Computed values

PBEsol run on V4Cr2N3 (C2) finished: average of the 3 shortest interatomic distances from the Cr site = 1.938 Å